{"formula": "In-on-P substitution close to the interface of a pseudomorphic In0.5Ga0.5As layer on InP(001)", "case": "2.1 Å into the InP from interface 1, at a site bonded to 4 In", "xc": "hybrid DFT (HSE06)", "remark": "one site in one model; this method missed its lab check", "vertical transition level relative to the valence band maximum of In0.5Ga0.5As, q = +1 → 0 [eV]": 0.38, "structural relaxation energy after vertical charging, q = +1 to q = 0 [eV]": 0.23, "vertical transition level relative to the valence band maximum of In0.5Ga0.5As, q = 0 → +1 [eV]": -0.05, "structural relaxation energy after vertical charging, q = 0 to q = +1 [eV]": 0.20, "mass-weighted displacement ΔQ between charge states +1 and 0 [amu^½ Å]": 3.5}
{"formula": "indium vacancy near the interface between Al2O3 and As-terminated In0.5Ga0.5As(001)", "case": "5.4 Å into the In0.5Ga0.5As from interface 2, the lower As-terminated (001) face of In0.5Ga0.5As against Al2O3, at a site bonded to 4 As", "xc": "hybrid DFT (HSE06)", "remark": "one site in one model; one charge is only metastable; the defect moves or rebonds away from this site; this method missed its lab check; includes rebonding", "vertical transition level relative to the valence band maximum of In0.5Ga0.5As, q = +2 → +1 [eV]": 0.40, "structural relaxation energy after vertical charging, q = +2 to q = +1 [eV]": 0.44, "mass-weighted displacement ΔQ between charge states +2 and +1 [amu^½ Å]": 13.4}
{"formula": "As-vacancy defect near the interface of pseudomorphically strained In0.5Al0.5As on In0.5Ga0.5As(001)", "case": "9.5 Å into the In0.5Ga0.5As from interface 2, at a site bonded to 2 Ga + 2 In", "xc": "hybrid DFT (HSE06)", "remark": "one site in one model; one charge is only metastable; not converged with the cell's size; this method missed its lab check; includes rebonding", "vertical transition level relative to the valence band maximum of In0.5Ga0.5As, q = 0 → -1 [eV]": 1.09, "structural relaxation energy after vertical charging, q = 0 to q = -1 [eV]": 0.41, "vertical transition level relative to the valence band maximum of In0.5Ga0.5As, q = -1 → 0 [eV]": 0.39, "structural relaxation energy after vertical charging, q = -1 to q = 0 [eV]": 0.30, "mass-weighted displacement ΔQ between charge states 0 and -1 [amu^½ Å]": 8.0}